Computed values

hexagonal LaPtSb [P6$_3$mc], neutral interstitial La, 24-site supercell
functional: optB88-vdW
density of states N(E) averaged over approximately E$_F$ ± 0.4 eV: 0.449 states/eV per atom

monoclinic KYSiSe$_3$S [P2$_1$]
functional: GGA-PBEsol
volume: 26.4 Å³/atom

hexagonal NaO [P6$_3$/mmc], neutral Na vacancy (site 2 of 2), 32-site supercell
functional: GGA-PBEsol
total spin moment m$_s$ of the cell: 0.999 μ_B
largest local magnetic moment (spin contribution): 0.125 μ_B

Ir$_4$Al, film with its surfaces parallel to the (100) planes, ~9 Å thick ({310} of the parent cubic lattice)
functional: HSE
calculated energy band gap: 0.00 eV

Pb5SSe2Te2 [C2/m], (010) surface, 8.8 Å film
functional: revTPSS
EA: 3.53 eV

orthorhombic MoAl$_2$ [Cmcm]
functional: r²SCAN+D3(BJ)
density of states N(E) averaged over approximately E$_F$ ± 0.2 eV: 0.268 states/eV per atom

rhombohedral Sc$_4$SiGe$_3$O$_{14}$ [R-3m]
functional: r²SCAN
strong-absorption edge at α = 10 × 10⁴ cm⁻¹: 5.146 eV
optical reflectivity at a wavelength of 589 nm: 12.74 %
index of refraction n for 589 nm light: 2.110
optical constant k at λ = 589 nm: 0.000
index of refraction n for 193 nm light: 2.446
optical constant k at λ = 193 nm: 1.114

tetragonal NiCuAl [I4mm]
functional: r²SCAN
a-axis lattice constant: 2.901 Å
unit cell dimension c: 8.380 Å